Simulation summary

According to r2SCAN on HSE06 geometries, Ge on Ga's site next to interstitial F in wurtzite GaN in P63mc (charge +1, spin 1/2, about C1 symmetry, nucleus: Ga with 4 N at 1.94 to 2.00 Å, 1.94 Å from the atom with the most spin) (remark: this charge is never the stable one) has a ⁶⁹Ga quadrupole coupling constant of -17.7 MHz and an integrated spin magnetization in the atom's Voronoi volume of -0.008 electrons.